Si(NCO)4 adsorbed on a full inhibitor layer of aniline (bound by aniline → C6H6N* + ½ H2; 2.6 per nm²), less one molecule per cell, on Mo (110), bare (1.54 nm² cell) was studied in r2SCAN+rVV10 (remark: not checked against measurements), where its molecular ΔE_ads (negative for binding) equals -2.90 eV. Tetrakis(dimethylamido)hafnium adsorbed on a full inhibitor layer of (dimethylamino)trimethylsilane (bound by SiMe3(NMe2) → SiC5H14N* + ½ H2; 2.0 per nm²) on Rh (111), bare (0.99 nm² cell) was studied in rev-vdW-DF2//r2SCAN+rVV10 (remark: not checked against measurements; its electronic state is in doubt; r2SCAN+rVV10's magnetism here may be an artefact), where its molecular ΔE_ads (negative for binding) equals -0.86 eV. Dicarbonyl(cyclopentadienyl)(ethyl)ruthenium adsorbed on a full inhibitor layer of aniline (bound by aniline → C6H6N* + ½ H2; 4.5 per nm²) on clean (100)-oriented TiN surface (1.78 nm² cell) was studied in r2SCAN+rVV10 (remark: not checked against measurements), where its molecular ΔE_ads (negative for binding) equals -0.50 eV. H2 adsorbed on methylated amorphous SiO2 (a model of SiOCH), with 2.8 Si-CH3 and 1.4 OH per nm², carrying the product of O-H* + Ru(dmpd)2 → O-Ru(dmpd)* + Hdmpd (1.45 nm² cell) was studied in rev-vdW-DF2//r2SCAN+rVV10 (remark: not checked against measurements; one patch of a glass that a learned potential made; the precursor's own reaction is doubtful; the slab may have a lower form), where its molecular ΔE_ads (negative for binding) equals -0.43 eV. Bis(ethylcyclopentadienyl)ruthenium adsorbed on non-crystalline HfO₂ with an areal fluorine density of 6.7 atoms nm⁻² (1.19 nm² cell) was studied in r2SCAN+rVV10 (remark: not checked against measurements; crowded by its periodic images; one patch of a glass that a learned potential made; the slab has a lower form), where its molecular ΔE_ads (negative for binding) equals -1.44 eV. Bis(ethylcyclopentadienyl)ruthenium adsorbed on a full inhibitor layer of aniline (bound by aniline → C6H6N* + ½ H2; 3.3 per nm²), less one molecule per cell, on Ru (101̄0), bare (0.92 nm² cell) was studied in optB88-vdW//r2SCAN+rVV10 (remark: not checked against measurements; crowded by its periodic images; its electronic state is in doubt; r2SCAN+rVV10's magnetism here may be an artefact), where its molecular ΔE_ads (negative for binding) equals -1.42 eV. Within rev-vdW-DF2//r2SCAN+rVV10, H2 adsorbed on a full inhibitor layer of acetic acid (bound by AcOH + OH* → C2H3O2* + H2O; 3.4 per nm²) on amorphous WO3 with 4.1 OH per nm² (a model of tungsten's native oxide) (1.46 nm² cell) (remark: r2SCAN+rVV10 missed its lab check on layers' densities and losses; one patch of a glass that a learned potential made; the reference surface relaxed to a lower form) is found to have a molecular ΔE_ads (negative for binding) of -0.11 eV. Within rev-vdW-DF2//r2SCAN+rVV10, HfCl4 adsorbed on a full inhibitor layer of aniline (bound by aniline → C6H6N* + H*; 1.7 per nm²), less one molecule per cell, on clean (110)-oriented RuO₂ surface (1.18 nm² cell) (remark: not checked against measurements; its electronic state is in doubt; r2SCAN+rVV10's magnetism here may be an artefact) is found to have a molecular ΔE_ads (negative for binding) of -3.20 eV. Within HSE06-D3(BJ)//r2SCAN+rVV10, H2 adsorbed on amorphous TiO₂ with 4.1 OH per nm² after RuCp2 chemisorption by O-H* + RuCp2 → O-Ru(C₅H₅)* + CpH (1.46 nm² cell) (remark: not checked against measurements; includes a rearrangement of the surface; one patch of a glass that a learned potential made) is found to have a molecular ΔE_ads (negative for binding) of -0.39 eV. TiBr4 adsorbed on a full inhibitor layer of butanethiol (bound by BuSH → C4H9S* + ½ H2; 6.1 per nm²) on bare Cu(111) (1.48 nm² cell) was studied in optB88-vdW//r2SCAN+rVV10 (remark: not checked against measurements), where its molecular ΔE_ads (negative for binding) equals -0.67 eV. MoCl5 adsorbed on a full inhibitor layer of phenylphosphonic acid (bound by PhPO3H2 → PC6H6O3* + ½ H2; 2.0 per nm²) on W (110), bare (1.48 nm² cell) was studied in r2SCAN+rVV10 (remark: not checked against measurements; the adsorbed precursor is ionized, so this holds only at about one per cell), where its molecular ΔE_ads (negative for binding) equals -2.75 eV. Within rev-vdW-DF2//r2SCAN+rVV10, MoO2Cl2 adsorbed on a full inhibitor layer of butanethiol (bound by BuSH + OH* → C4H9S* + H2O; 5.8 per nm²), less one molecule per cell, on hydroxylated hexagonal La2O3(0001), with 10.0 OH per nm² (1.20 nm² cell) (remark: not checked against measurements; the slab has a lower form; the surface has many forms, and lower ones may exist) is found to have a molecular ΔE_ads (negative for binding) of -0.49 eV.